DFT results

* AlTaO4 in #65: DFT (r2SCAN) (remark: has imaginary modes; without LO-TO splitting) highest optical phonon frequency at Γ 859 cm-1
* Cs2PtO2 in I4/mmm: r²SCAN+rVV10 (remark: without LO-TO splitting) highest optical phonon frequency at Γ 775 cm-1
* CaGaO(BO3) in Ccc2: DFT (r2SCAN) (remark: without LO-TO splitting) highest optical phonon frequency at Γ 1364 cm-1
* Ba4Mg6F19 in #197: DFT (r2SCAN) (remark: has imaginary modes; without LO-TO splitting) highest optical phonon frequency at Γ 495 cm-1